Relaxed structures from a DFT study of interstitial O at the perfect basal screw dislocation in AlN (P63mc)

They can include metastable forms and reference structures, such as a clean host or a free molecule. Learned potentials proposed many of the starting structures, and made any amorphous part.

The host after the guest has left (288 Al and 288 N atoms), relaxed in r2SCAN:
576
Lattice="16.2484 -14.9327 1.5532 16.1962 14.9327 -1.5536 0 0 12.4276" pbc="T T T"
N 22.722 7.16 -0.641
Al 10.13 7.761 -0.615
Al 22.726 5.255 -0.538
Al 20.933 7.765 -0.456
Al 11.924 10.249 -0.481
Al 11.946 5.283 -0.382
N 11.928 7.179 -0.446
N 17.328 7.176 -0.351
Al 15.533 7.768 -0.357
N 15.532 9.663 -0.375
N 20.936 9.662 -0.447
Al 17.326 10.253 -0.36
N 15.544 4.687 -0.261
N 20.938 4.666 -0.319
Al 17.335 5.28 -0.261
N 17.319 12.149 -0.302
Al 15.524 12.74 -0.295
N 11.93 2.19 -0.147
N 17.323 2.193 -0.062
Al 15.534 2.789 -0.1
Al 20.925 2.757 -0.049
N 15.556 -0.297 0.146
Al 17.342 0.295 0.139
Al 29.037 2.796 0.137
Al 11.957 0.289 0.175
N 3.774 2.197 0.169
N 17.351 -2.786 0.311
Al 15.558 -2.194 0.284
N 20.92 -0.312 0.261
N 11.961 -2.796 0.368
Al 20.938 -2.218 0.415
N 10.197 -0.309 0.362
Al 22.705 0.22 0.446
Al 10.174 -2.194 0.513
Al 7.445 2.784 0.51
N 10.165 -5.273 0.636
Al 22.754 -4.687 0.625
N 22.734 -2.786 0.61
N 7.443 4.68 0.573
Al 25.414 5.225 0.608
N 26.378 -5.273 0.894
Al 6.535 -4.676 0.943
N 25.024 2.167 0.925
Al 9.228 5.269 0.948
N 9.216 7.168 0.925
Al 23.638 7.751 0.891
N 6.521 -2.777 0.965
Al 26.368 -2.184 0.964
N 26.359 -0.298 0.986
N 23.588 4.685 1.03
N 28.161 -2.791 1.145
N 20.024 7.176 1.117
Al 12.835 7.769 1.114
N 12.834 9.662 1.082
Al 20.023 10.253 1.12
Al 4.73 -2.201 1.169
N 9.179 2.186 1.243
N 12.852 4.687 1.2
Al 20.024 5.282 1.231
N 14.631 7.178 1.198
Al 18.228 7.767 1.193
N 18.229 9.663 1.187
Al 14.626 10.254 1.176
N 14.62 12.15 1.241
Al 6.48 0.321 1.298
Al 28.116 0.298 1.3
Al 23.349 2.788 1.317
N 18.231 4.692 1.307
Al 14.642 5.281 1.274
Al 18.223 12.738 1.258
N 4.718 -0.304 1.361
N 31.771 -0.295 1.388
Al 1.113 0.298 1.433
Al 12.841 2.793 1.393
N 14.629 2.195 1.471
N 19.964 2.187 1.511
Al 18.198 2.795 1.48
N 14.634 -12.737 1.638
Al 18.242 -12.138 1.678
N 12.871 -0.302 1.744
N 18.231 -0.304 1.723
Al 14.649 0.295 1.681
N 28.066 2.215 1.662
N 18.26 -10.239 1.827
Al 14.67 -9.651 1.835
Al 20.009 0.296 1.772
Al 4.684 2.802 1.764
N 12.878 -10.243 1.9
Al 20.051 -9.645 1.918
N 14.662 -7.755 1.909
Al 18.256 -7.166 1.929
N 18.255 -5.271 1.929
Al 14.661 -4.68 1.922
N 14.658 -2.786 1.851
Al 12.865 -2.198 1.895
Al 18.245 -2.2 1.863
Al 9.221 0.273 1.907
N 6.437 2.173 1.927
N 20.05 -7.752 2.014
Al 12.87 -7.159 1.982
N 12.869 -5.27 2.002
Al 20.051 -4.69 2.006
N 20.036 -2.794 1.965
N 23.652 -0.326 2.041
Al 26.31 2.901 2.024
N 9.235 -2.781 2.11
N 26.374 4.76 2.141
Al 6.509 5.265 2.116
N 9.23 -7.788 2.166
Al 23.67 -7.176 2.229
N 23.672 -5.275 2.199
Al 9.245 -4.681 2.202
Al 23.667 -2.209 2.186
Al 25.468 -4.681 2.432
N 7.452 -5.275 2.471
N 25.453 -2.787 2.484
Al 7.453 -2.19 2.506
Al 25.378 0.439 2.486
N 22.719 7.189 2.486
Al 10.132 7.761 2.493
N 10.161 4.68 2.55
Al 22.704 5.302 2.61
Al 11.925 10.256 2.623
N 3.819 -2.785 2.722
Al 29.072 -2.186 2.721
N 7.499 -0.295 2.709
Al 11.946 5.283 2.725
N 11.929 7.178 2.661
Al 15.532 7.77 2.75
Al 20.925 7.773 2.654
N 15.532 9.664 2.73
N 20.932 9.668 2.659
Al 17.326 10.254 2.746
N 29.071 -0.286 2.835
Al 10.156 2.796 2.784
N 15.54 4.689 2.847
N 20.917 4.699 2.798
N 17.328 7.181 2.758
N 17.321 12.15 2.803
Al 15.526 12.74 2.809
Al 17.331 5.286 2.851
N 2.023 -0.296 2.961
Al 3.806 0.306 2.961
Al 30.856 0.296 2.952
N 11.93 2.19 2.961
N 22.586 2.173 2.987
Al 15.524 2.792 3.013
Al 20.851 2.801 3.037
N 17.307 2.197 3.056
N 17.338 -12.736 3.203
Al 15.551 -12.141 3.203
Al 17.331 0.297 3.25
Al 29.052 2.803 3.225
N 15.548 -0.297 3.255
Al 11.956 0.289 3.282
N 3.776 2.196 3.273
N 15.569 -10.243 3.369
Al 17.359 -9.649 3.387
N 17.346 -2.787 3.421
Al 15.554 -2.194 3.391
N 20.92 -0.315 3.362
N 20.96 -10.233 3.47
Al 11.971 -9.626 3.48
N 17.355 -7.754 3.472
N 11.959 -7.736 3.539
Al 15.562 -7.163 3.464
N 15.56 -5.269 3.476
Al 17.354 -4.682 3.475
N 11.96 -2.798 3.475
Al 20.945 -2.209 3.521
N 10.197 -0.31 3.468
Al 22.69 0.304 3.484
N 25.373 2.261 3.538
Al 20.961 -7.172 3.585
N 20.962 -5.275 3.573
Al 11.957 -4.691 3.563
Al 10.174 -2.195 3.618
Al 7.446 2.783 3.616
Al 10.151 -7.182 3.707
N 10.16 -5.278 3.736
Al 22.757 -4.685 3.733
N 22.737 -2.79 3.719
N 7.444 4.679 3.679
Al 25.433 5.302 3.744
N 22.755 -7.769 3.757
N 26.382 -5.275 4.002
Al 6.533 -4.676 4.049
N 9.217 7.166 4.032
Al 23.638 7.777 4.012
N 6.521 -2.776 4.07
Al 26.374 -2.156 4.059
N 26.383 -0.267 4.112
N 23.653 4.715 4.149
Al 9.228 5.268 4.054
N 28.166 -2.782 4.248
N 20.021 7.188 4.231
Al 12.837 7.769 4.219
N 12.837 9.662 4.185
Al 20.023 10.254 4.229
Al 4.729 -2.202 4.276
Al 23.682 2.806 4.323
N 12.852 4.687 4.309
Al 20.02 5.297 4.35
N 14.632 7.179 4.305
Al 18.226 7.772 4.304
N 18.228 9.667 4.295
Al 14.63 10.252 4.282
N 14.629 12.147 4.347
Al 6.481 0.32 4.405
Al 28.149 0.3 4.403
N 9.18 2.185 4.35
N 18.231 4.694 4.417
Al 14.642 5.282 4.384
Al 18.223 12.738 4.365
N 4.718 -0.304 4.468
N 31.775 -0.294 4.487
Al 1.117 0.298 4.536
Al 12.84 2.793 4.503
N 14.626 2.196 4.584
N 19.974 2.194 4.614
Al 18.203 2.795 4.592
N 14.641 -12.735 4.731
Al 18.245 -12.137 4.779
N 18.234 -0.301 4.828
Al 14.647 0.295 4.791
N 28.162 2.206 4.768
N 18.262 -10.239 4.93
Al 14.67 -9.646 4.937
N 12.869 -0.302 4.852
Al 20.016 0.299 4.869
Al 4.685 2.802 4.87
N 12.878 -10.234 4.996
Al 20.052 -9.645 5.024
N 14.661 -7.75 5.016
Al 18.257 -7.164 5.034
N 18.257 -5.27 5.035
Al 14.66 -4.678 5.029
N 14.658 -2.785 4.959
Al 12.864 -2.198 5.001
Al 18.247 -2.198 4.968
Al 9.221 0.273 5.014
N 6.438 2.172 5.034
Al 26.403 2.847 4.981
N 20.051 -7.752 5.12
Al 12.868 -7.153 5.086
N 12.868 -5.265 5.109
Al 20.052 -4.686 5.111
N 20.038 -2.792 5.071
N 23.692 -0.288 5.107
N 9.237 -2.779 5.215
N 26.401 4.728 5.23
Al 6.508 5.263 5.221
N 9.233 -7.736 5.292
Al 23.672 -7.176 5.335
N 23.677 -5.275 5.304
Al 9.247 -4.68 5.307
Al 23.672 -2.186 5.272
Al 25.47 -4.674 5.533
N 7.45 -5.256 5.583
N 25.459 -2.773 5.585
Al 7.453 -2.192 5.613
N 22.724 7.182 5.597
Al 10.133 7.76 5.597
Al 25.45 0.315 5.687
N 10.161 4.68 5.658
Al 22.73 5.282 5.713
Al 11.931 10.246 5.73
N 3.819 -2.784 5.83
Al 29.082 -2.193 5.825
N 7.499 -0.296 5.816
Al 11.946 5.283 5.832
N 11.93 7.178 5.767
Al 20.932 7.773 5.766
N 15.533 9.663 5.838
N 20.935 9.67 5.768
N 29.094 -0.298 5.941
Al 10.155 2.795 5.893
N 20.939 4.702 5.902
N 17.329 7.18 5.868
Al 15.533 7.768 5.858
Al 17.327 10.254 5.855
N 17.323 12.149 5.912
Al 15.529 12.737 5.918
N 22.67 2.179 6.009
N 15.544 4.688 5.956
Al 17.335 5.285 5.962
N 2.023 -0.296 6.067
Al 3.806 0.306 6.068
Al 30.875 0.293 6.057
N 11.93 2.19 6.071
Al 15.532 2.791 6.123
Al 20.918 2.801 6.109
N 17.319 2.197 6.169
N 17.347 -12.736 6.304
Al 15.563 -12.14 6.299
Al 29.107 2.804 6.316
N 15.552 -0.296 6.362
Al 11.956 0.289 6.39
Al 17.337 0.298 6.357
N 3.777 2.196 6.38
N 15.573 -10.242 6.47
Al 17.363 -9.648 6.491
N 17.348 -2.784 6.527
Al 15.556 -2.192 6.498
N 20.94 -0.307 6.456
Al 22.712 0.318 6.547
N 25.42 2.217 6.451
N 20.96 -10.233 6.577
Al 11.986 -9.624 6.584
N 17.357 -7.753 6.578
N 11.964 -7.733 6.648
Al 15.565 -7.16 6.569
N 15.562 -5.267 6.582
Al 17.356 -4.679 6.581
N 11.963 -2.792 6.583
Al 20.952 -2.204 6.62
N 10.197 -0.308 6.576
Al 20.962 -7.171 6.691
N 20.965 -5.274 6.678
Al 11.963 -4.682 6.672
Al 10.174 -2.194 6.725
Al 7.444 2.784 6.724
Al 10.164 -7.153 6.819
N 10.166 -5.258 6.846
Al 22.76 -4.68 6.832
N 22.746 -2.78 6.811
N 7.443 4.68 6.787
Al 25.462 5.309 6.825
N 22.755 -7.771 6.861
N 26.384 -5.275 7.105
N 9.217 7.168 7.138
Al 23.645 7.777 7.115
Al 6.532 -4.668 7.16
N 6.52 -2.77 7.18
Al 26.39 -2.193 7.172
N 26.423 -0.305 7.241
N 23.694 4.69 7.247
Al 9.228 5.269 7.161
N 20.026 7.182 7.339
Al 12.837 7.765 7.327
N 12.838 9.658 7.295
Al 20.025 10.253 7.338
N 28.18 -2.794 7.355
Al 4.728 -2.2 7.384
Al 23.755 2.783 7.37
N 12.853 4.687 7.416
N 14.633 7.177 7.413
Al 18.231 7.769 7.412
N 18.23 9.664 7.403
Al 14.632 10.249 7.39
Al 6.479 0.32 7.512
Al 28.189 0.285 7.506
N 9.178 2.186 7.458
N 18.246 4.69 7.525
Al 14.644 5.28 7.491
Al 20.037 5.287 7.455
N 14.631 12.143 7.456
Al 18.223 12.737 7.475
N 4.716 -0.303 7.577
N 31.779 -0.298 7.599
Al 1.12 0.297 7.646
Al 12.843 2.792 7.61
N 14.632 2.196 7.692
N 20.028 2.198 7.713
Al 18.24 2.791 7.695
N 14.681 -12.739 7.835
N 28.214 2.19 7.838
Al 18.247 -12.138 7.885
N 18.249 -0.297 7.93
Al 14.651 0.296 7.898
Al 26.472 2.842 7.919
N 18.262 -10.239 8.037
Al 14.685 -9.643 8.042
N 12.872 -0.3 7.96
Al 20.035 0.302 7.966
Al 4.682 2.802 7.979
N 12.899 -10.233 8.098
Al 20.053 -9.645 8.13
N 14.669 -7.748 8.122
Al 18.258 -7.164 8.141
N 18.258 -5.269 8.141
Al 14.664 -4.677 8.136
N 14.66 -2.783 8.067
Al 12.867 -2.195 8.11
Al 18.253 -2.196 8.071
Al 9.221 0.273 8.122
N 6.436 2.173 8.142
N 20.052 -7.752 8.226
Al 12.877 -7.151 8.193
N 12.872 -5.263 8.217
Al 20.054 -4.687 8.214
N 20.043 -2.792 8.17
N 23.709 -0.287 8.202
N 9.236 -2.774 8.324
N 26.429 4.717 8.3
Al 6.507 5.264 8.329
N 9.244 -7.733 8.392
Al 23.67 -7.18 8.439
N 23.673 -5.281 8.406
Al 9.249 -4.673 8.416
Al 23.676 -2.191 8.367
Al 25.466 -4.689 8.637
N 7.454 -5.256 8.69
N 25.456 -2.794 8.684
Al 7.453 -2.188 8.722
N 22.734 7.169 8.694
Al 10.131 7.761 8.706
Al 25.478 0.299 8.77
N 10.16 4.681 8.764
Al 22.754 5.267 8.806
Al 11.931 10.24 8.84
N 3.819 -2.785 8.939
Al 29.085 -2.203 8.936
N 7.498 -0.293 8.925
Al 11.946 5.283 8.939
N 11.928 7.179 8.875
Al 20.939 7.764 8.871
N 15.533 9.661 8.947
N 20.938 9.663 8.876
Al 10.155 2.796 8.999
N 20.96 4.694 9.011
N 17.329 7.175 8.973
Al 15.534 7.766 8.965
Al 17.327 10.253 8.963
N 17.32 12.149 9.021
Al 15.525 12.737 9.029
N 29.096 -0.308 9.058
N 15.548 4.686 9.062
Al 17.34 5.279 9.065
N 2.021 -0.297 9.179
Al 3.804 0.306 9.177
Al 30.877 0.289 9.169
N 11.929 2.191 9.176
N 22.713 2.164 9.174
Al 15.544 2.788 9.227
Al 20.962 2.795 9.23
N 17.339 2.195 9.27
N 25.51 2.201 9.331
N 17.356 -12.738 9.415
Al 15.576 -12.141 9.411
Al 29.113 2.79 9.417
N 15.56 -0.295 9.468
Al 11.957 0.29 9.497
Al 17.347 0.296 9.46
N 3.775 2.197 9.491
N 15.577 -10.243 9.58
Al 17.365 -9.648 9.6
N 17.352 -2.783 9.632
Al 15.56 -2.192 9.604
N 20.943 -0.315 9.555
N 20.959 -10.233 9.684
Al 12.006 -9.624 9.684
N 17.359 -7.753 9.686
Al 15.567 -7.161 9.679
N 15.564 -5.267 9.69
Al 17.358 -4.679 9.688
N 11.963 -2.793 9.69
Al 20.953 -2.21 9.721
N 10.197 -0.308 9.684
Al 22.714 0.303 9.656
N 11.973 -7.734 9.754
Al 20.961 -7.173 9.798
N 20.962 -5.275 9.784
Al 11.965 -4.683 9.78
Al 10.175 -2.193 9.834
Al 7.444 2.784 9.831
Al 10.173 -7.154 9.924
Al 22.757 -4.688 9.934
N 22.744 -2.791 9.905
N 7.442 4.68 9.894
Al 25.488 5.304 9.918
N 22.754 -7.769 9.969
N 10.168 -5.26 9.954
N 26.379 -5.272 10.216
N 9.214 7.169 10.246
Al 23.649 7.764 10.217
Al 6.535 -4.671 10.267
N 6.521 -2.773 10.288
Al 26.382 -2.225 10.268
N 26.4 -0.347 10.316
Al 23.995 2.784 10.346
N 23.724 4.681 10.335
Al 9.227 5.269 10.268
N 20.024 7.174 10.441
Al 12.836 7.766 10.436
N 12.835 9.659 10.406
Al 20.025 10.251 10.443
N 28.176 -2.8 10.465
Al 4.729 -2.2 10.492
N 12.853 4.687 10.522
N 14.632 7.176 10.519
Al 18.23 7.767 10.516
N 18.23 9.662 10.509
Al 14.628 10.25 10.498
Al 6.479 0.321 10.62
Al 28.169 0.259 10.617
N 9.178 2.186 10.565
N 18.246 4.682 10.629
Al 14.644 5.28 10.595
Al 20.034 5.278 10.552
N 14.622 12.145 10.565
Al 18.223 12.737 10.582
N 4.717 -0.304 10.684
N 31.771 -0.298 10.716
Al 12.843 2.792 10.714
Al 1.114 0.297 10.758
N 14.631 2.195 10.791
N 20.053 2.177 10.827
Al 18.248 2.784 10.804
N 14.685 -12.743 10.943
N 28.216 2.162 10.942
Al 26.503 2.802 10.915
Al 18.243 -12.139 10.999
N 18.251 -0.3 11.039
Al 14.652 0.295 11.002
N 18.261 -10.24 11.147
N 12.873 -0.301 11.066
Al 20.04 0.282 11.073
Al 4.683 2.802 11.087
N 12.894 -10.246 11.209
Al 14.682 -9.648 11.153
Al 20.052 -9.646 11.239
N 14.667 -7.753 11.23
Al 18.258 -7.165 11.249
N 18.258 -5.269 11.249
Al 14.663 -4.679 11.244
N 14.66 -2.785 11.172
Al 12.867 -2.196 11.217
Al 18.252 -2.199 11.179
Al 9.221 0.274 11.229
N 6.436 2.173 11.249
N 20.051 -7.752 11.334
Al 12.875 -7.157 11.304
N 12.871 -5.268 11.326
Al 20.054 -4.688 11.322
N 20.046 -2.79 11.278
N 23.602 -0.312 11.338
N 9.236 -2.779 11.432
N 26.414 4.648 11.412
Al 6.508 5.265 11.437
N 9.256 -7.745 11.493
Al 23.668 -7.177 11.548
N 23.668 -5.273 11.517
Al 9.25 -4.679 11.525
Al 23.635 -2.218 11.481
N 7.456 -5.266 11.795
Al 25.462 -4.681 11.751
N 25.438 -2.776 11.796
Al 7.454 -2.19 11.829
Al 25.396 0.193 11.805
N 25.118 2.058 11.864
N 10.161 4.681 11.871
N 3.819 -2.786 12.045
N 7.499 -0.295 12.031
Al 29.074 -2.199 12.051
Al 10.156 2.796 12.105
N 29.072 -0.303 12.177
N 2.022 -0.297 12.286
Al 3.804 0.306 12.284
Al 30.853 0.294 12.283
N 17.342 -12.738 12.529
Al 15.554 -12.145 12.533
N 15.57 -10.246 12.693
Al 17.36 -9.65 12.709
N 20.959 -10.233 12.792
Al 11.991 -9.641 12.8
N 17.357 -7.754 12.793
Al 15.564 -7.163 12.787
N 15.563 -5.269 12.797
Al 17.356 -4.681 12.795
N 11.962 -7.75 12.862
Al 20.96 -7.172 12.906
N 20.96 -5.274 12.894
Al 11.961 -4.686 12.887
Al 10.163 -7.17 13.04
N 22.754 -7.768 13.077
